Simulation summary

bare W(110), reaction Mo(cht)(CO)3 → C10H7MoO3* + H* (by C-H scission; Mo(cht)(CO)3 = tricarbonyl(cycloheptatriene)molybdenum) at a full inhibitor layer of aniline (bound by aniline → C6H6N* + ½ H2; 2.7 per nm²), 1.48 nm² cell, gas at 10 Pa; transition-state theory on r²SCAN+rVV10 (remark: not checked against measurements; assumes that the H is carried off; from a constrained structure, not a true saddle; with estimated vibrations); log10(net TOF / s⁻¹) at 150 °C, without competing reactions -8.0; log10(net TOF / s⁻¹) at 250 °C, without competing reactions -7.4; log10(net TOF / s⁻¹) at 350 °C, without competing reactions -6.9
TiN (100), bare, bis(ethylcyclopentadienyl)ruthenium adsorbed on a full inhibitor layer of 1,3-diisopropylimidazol-2-ylidene (bound by IiPr → C9H15N2* + ½ H2; 1.7 per nm²), 1.78 nm² supercell; transition-state theory on optB88-vdW//r²SCAN+rVV10 (remark: not checked against measurements; with estimated vibrations); k_B T² d ln k_des/dT for molecular desorption at 250 °C 1.04 eV; log10[k_des,mol (s⁻¹)] at 150 °C 5.8; log10[k_des,mol (s⁻¹)] at 250 °C 8.2; log10[k_des,mol (s⁻¹)] at 350 °C 9.8
clean (111) facet of Cu, reaction Ir(MeCp)(chd) → C12H14Ir* + H* (by C-H scission; Ir(MeCp)(chd) = (1,3-cyclohexadiene)(methylcyclopentadienyl)iridium) at a full inhibitor layer of aniline (bound by aniline → C6H6N* + ½ H2; 5.4 per nm²), less one molecule per cell,, 1.48 nm² supercell; r²SCAN+rVV10 (remark: not checked against measurements); transition-state energy referenced to the reactants at infinite separation 2.13 eV; transition-state energy relative to the adsorbed state 2.77 eV; ΔE_TS, inhibited minus uninhibited surface, each at its best site 2.01 eV; energy of the adsorbed products relative to the separated reactants 1.66 eV
amorphous HfO2 surface with an OH density of 6.7 nm⁻², reaction O-H* + HfCl4 → O-HfCl3* + HCl at a full inhibitor layer of phenylphosphonic acid (bound by PhPO3H2 + OH* → PC6H5O3* + H* + H2O; 3.3 per nm²), less one molecule per cell,, 1.19 nm² supercell; HSE06-D3(BJ)//r²SCAN+rVV10 (remark: not checked against measurements; one patch of a glass that a learned potential made); ΔE_r for non-interacting reactants going to non-interacting products -0.82 eV